- SiF2I2 adsorbed on Co/Si-terminated CoSi2(110): rev-vdW-DF2 shortest adsorbate-to-substrate I–Co bond distance 2.72 angstrom, adsorbate F–Si bond length 1.59 angstrom, adsorbate Si–I bond length 2.47 angstrom